Simulation summary

When a neutral Cs vacancy in hexagonal CsMgCl3 (P63/mmc) (30-atom cell) is calculated with PBE (remark: doubtful: the moment doesn't fit the electron count, so bands are partly filled on this k-mesh), the net spin moment of the cell is 0.749 μB and the largest spin moment on one atom is 0.041 μB.
We ran SCAN on a neutral magnesium vacancy defect in magnesium tantalate (P4$_{2}$/mnm) (36 atoms per supercell) (remark: doubtful: the moment doesn't fit the electron count, so bands are partly filled on this k-mesh) and found that its net spin moment of the cell is 1.037 μB and its largest spin moment on one atom is 0.064 μB.
When a neutral nitrogen vacancy defect (next to 1 Ge and 3 Si) in SnGeSi$_{4}$N$_{8}$ (R3m) (28 atoms per supercell) is calculated with HSEsol (remark: doubtful), the net spin moment of the cell is 0.104 μB and the largest spin moment on one atom is 0.017 μB.
We ran PBEsol on a neutral gallium vacancy defect (site 2 of 2) in Al$_{3}$Ga$_{2}$InN$_{6}$ (P3m1) (36 atoms per supercell) (remark: doubtful: the moment doesn't fit the electron count, so bands are partly filled on this k-mesh) and found that its net spin moment of the cell is 2.63 μB and its largest spin moment on one atom is 0.457 μB.
We ran r²SCAN on a neutral Si vacancy (site 2 of 2) in SnGe2Si3N8 (C2) (28-atom cell) and found that its net spin moment of the cell is 4 μB.
When V substituting for Zr in cubic BaZrO3 (Pm-3m) (1 in 8) is calculated with PBE, the net spin moment of the cell is 1 μB and the largest spin moment on one atom is 1.026 μB.
When aluminum at the germanium position in scheelite-type hafnium germanate (site fraction 1/4) is calculated with AM05, the net spin moment of the cell is 0.994 μB and the largest spin moment on one atom is 0.104 μB.
We ran PBE on a neutral scandium vacancy defect (site 1 of 3) in InSc$_{5}$N$_{6}$ (P2/m) (24 atoms per supercell) (remark: doubtful) and found that its net spin moment of the cell is 0.351 μB and its largest spin moment on one atom is 0.088 μB.
We ran mBJ on indium at the tin position (site 2 of 3) in SnMgO$_{2}$ (Pm) (site fraction 1/6) and found that its net spin moment of the cell is 1 μB and its largest spin moment on one atom is 0.326 μB.
When neutral interstitial arsenic in In$_{3}$P$_{2}$As (Pmm2) (24 atoms per supercell) is calculated with r²SCAN, the net spin moment of the cell is 0.999 μB and the largest spin moment on one atom is 0.250 μB.
When indium at the silicon position (site 1 of 2) in Ge$_{3}$Si$_{3}$N$_{8}$ (C2) (site fraction 1/6) is calculated with PBE, the net spin moment of the cell is 1 μB and the largest spin moment on one atom is 0.097 μB.
We ran PBE on Ba substituting for K in KLiTe (P4/nmm) (1 in 8) (remark: doubtful: the moment doesn't fit the electron count, so bands are partly filled on this k-mesh) and found that its net spin moment of the cell is 0.847 μB and its largest spin moment on one atom is 0.139 μB.
When arsenic at the sulfur position in YKS$_{2}$ (R$\bar{3}$m) (x_As = 25%) is calculated with r²SCAN0 (remark: doubtful), the net spin moment of the cell is 0.374 μB and the largest spin moment on one atom is 0.178 μB.
When gold at the ruthenium position in Al$_{2}$Ru (I4/mmm) (site fraction 1/9) is calculated with PBEsol (remark: doubtful: the moment doesn't fit the electron count, so bands are partly filled on this k-mesh), the net spin moment of the cell is 0.561 μB and the largest spin moment on one atom is 0.093 μB.
When zinc at the lithium position in LiKSe (P4/nmm) (site fraction 1/16) is calculated with PBEsol (remark: doubtful: the moment doesn't fit the electron count, so bands are partly filled on this k-mesh), the net spin moment of the cell is 0.750 μB and the largest spin moment on one atom is 0.142 μB.
We ran PBE on a neutral indium vacancy defect (next to 1 As and 3 P) in AlIn$_{2}$P$_{2}$As (P3m1) (24 atoms per supercell) (remark: doubtful) and found that its net spin moment of the cell is 0.326 μB and its largest spin moment on one atom is 0.033 μB.
When a neutral Li interstitial in Sc3InN4 (Pmmm) (32-atom cell) is calculated with LDA (remark: doubtful), the net spin moment of the cell is 0.083 μB and the largest spin moment on one atom is 0.004 μB.
When Fe substituting for Co in CoNiTi2O6 (R3) (1 in 4) is calculated with r²SCAN, the net spin moment of the cell is 21 μB and the largest spin moment on one atom is 3.573 μB.
When a neutral molybdenum antisite on the lithium site (site 5 of 6) in Li$_{6}$GeMoO$_{8}$ (P2) (32 atoms per supercell) is calculated with SCAN, the net spin moment of the cell is 1 μB and the largest spin moment on one atom is 1.126 μB.
We ran PBE+D3(BJ) on arsenic at the tellurium position (next to 3 Mo) in MoWS$_{3}$Te (P3m1) (x_As = 16.7%) (remark: doubtful: the k-mesh, or the interpolation on it, may be too coarse) and found that its net spin moment of the cell is 0.375 μB and its largest spin moment on one atom is 0.068 μB.
We ran PBEsol on a neutral indium vacancy defect in AlInMgO$_{4}$ (Imma) (28 atoms per supercell) and found that its net spin moment of the cell is 3 μB and its largest spin moment on one atom is 0.334 μB.
When chlorine at the oxygen position (2-fold site) in lead titanate (Cmm2) (doped at 1 in 24, biaxially strained by -2.4% in the (110) plane) is calculated with r²SCAN (remark: doubtful), the net spin moment of the cell is 0.111 μB and the largest spin moment on one atom is 0.013 μB.
When zinc at the aluminum position in thallium tetrafluoroaluminate (I4/mcm) (site fraction 1/4) is calculated with RPBE (remark: doubtful: the moment doesn't fit the electron count, so bands are partly filled on this k-mesh), the net spin moment of the cell is 0.697 μB and the largest spin moment on one atom is 0.079 μB.
We ran PBE+D3(BJ) on antimony at the molybdenum position in MoWS$_{4}$ (P$\bar{6}$m2) (doped with 11.1% antimony and biaxially strained by +2.25% in the (0001) plane) (remark: doubtful) and found that its net spin moment of the cell is 0.356 μB and its largest spin moment on one atom is 0.031 μB.
When a neutral iron vacancy defect (site 2 of 2) in Fe$_{2}$SrP$_{4}$O$_{14}$ (P$\bar{1}$) (42 atoms per supercell) is calculated with r²SCAN (remark: not the ground state), the net spin moment of the cell is 12 μB and the largest spin moment on one atom is 3.880 μB.
When a neutral iron vacancy defect in half-Heusler niobium iron antimonide (24 atoms per supercell) is calculated with PBEsol (remark: doubtful: the moment doesn't fit the electron count, so bands are partly filled on this k-mesh), the net spin moment of the cell is 1.779 μB and the largest spin moment on one atom is 0.151 μB.
When silicon at the antimony position in In$_{3}$P$_{2}$Sb (P3m1) (site fraction 1/4) is calculated with WC (remark: doubtful), the net spin moment of the cell is 0.042 μB and the largest spin moment on one atom is 0.004 μB.
We ran PBEsol on aluminum at the silicon position in β-silicon nitride (site fraction 1/12) (remark: doubtful) and found that its net spin moment of the cell is 0.416 μB and its largest spin moment on one atom is 0.049 μB.
When a neutral molybdenum vacancy defect in MoWSe$_{4}$ (P$\bar{3}$m1) (36 atoms per supercell) is calculated with PBE+D3(BJ) (remark: doubtful), the net spin moment of the cell is 0.214 μB and the largest spin moment on one atom is 0.024 μB.
We ran optB88-vdW on a neutral Nb vacancy in sulvanite Cu3NbS4 (P-43m) (32-atom cell) and found that its net spin moment of the cell is 0.998 μB and its largest spin moment on one atom is 0.163 μB.
We ran r²SCAN on a neutral interstitial fluorine atom in ZnScInO$_{4}$ (R3m) (28 atoms per supercell) (remark: doubtful: the moment doesn't fit the electron count, so bands are partly filled on this k-mesh) and found that its net spin moment of the cell is 0.556 μB and its largest spin moment on one atom is 0.060 μB.
We ran r²SCAN on In$_{2}$Sc$_{4}$Y$_{2}$CN$_{7}$ (Cm) (near configuration) (remark: doubtful: the moment doesn't fit the electron count, so bands are partly filled on this k-mesh) and found that its net spin moment of the cell is 1.259 μB and its largest spin moment on one atom is 0.439 μB.